Calculated properties

| Formula | Case | Method | Remark | Result |
|---|---|---|---|---|
| F at the Cu/rock-salt TaN coincidence interface (Cu(111) ∥ TaN(111), Ta-terminated) | solute coverage 1 atom per 0.72 nm², 13:9 coincidence cell, 13.9° rotation, TaN strained -2.3% and -2.3% | RPBE | not checked against measurements; an idealized interface, with no sites tried inside the TaN; the partner has distorted | E$_{seg}$,min (from a bulk Cu substitutional site, negative if bound) -1.47 eV |
| gallium at the coincidence-lattice interface of copper (111) with the oxygen-terminated (0001) face of α-quartz SiO$_2$ | solute coverage 1 atom per 0.66 nm², 4:1 coincidence cell, 0° rotation, SiO$_2$ strained 2.8% and 2.8% | DFT-r2SCAN | not checked against measurements; an idealized interface, with no sites tried inside the SiO2 | E$_{seg}$,min (from a bulk Cu substitutional site, negative if bound) -0.53 eV |
| zinc at the Σ13 (431)[$\bar{1}$11] symmetric tilt boundary of face-centered cubic Cu | most open Cu substitutional site, solute coverage 1/0.98 nm⁻² | DFT-r2SCAN | this method missed its lab check | energy change on moving the solute from a substitutional site in bulk Cu to the segregation site -0.19 eV |
| F at the Cu(111)/α-Al$_2$O$_3$(0001) coincidence interface with Al-terminated α-Al$_2$O$_3$ | lowest-energy interstitial position, area per solute 0.72 nm², commensurate at 13:4 surface cells, twist angle of 13.9°, in-plane strains of -4.2% and -4.2% in Al$_2$O$_3$ | DFT-r2SCAN | not checked against measurements; an idealized interface, with no sites tried inside the Al2O3; the cell's two interfaces act on each other across the thin layer | energy change on moving the solute from a substitutional site in bulk Cu to the segregation site -2.46 eV |
| Sb at the coincidence interface of Cu(111) with Ti-terminated TiN(111) | one solute atom per 0.66 nm², matched at 4:3 surface cells, rotated by 30°, TiN strained by -2.4% and -2.4% | DFT-PBEsol | not checked against measurements; an idealized interface, with no sites tried inside the TiN | E$_{seg}$,min (from a bulk Cu substitutional site, negative if bound) -0.55 eV |